Simulation summary

| Formula | Symmetry | System | Theory | Result |
|---|---|---|---|---|
| alpha-TiY₂O₅ | - | point defect Brᵢ | r2SCAN, against HSE06's band edges | donor level below the CBM 3.67 eV; defect acceptor level above the valence band edge 1.52 eV; depth ΔE of the deepest defect level from the closer of Ec and Ev 1.52 eV |
| V2O3(OH)2 | C2/m | - | r2SCAN+U+rVV10 | E_exfol 60.2 meV Å⁻² |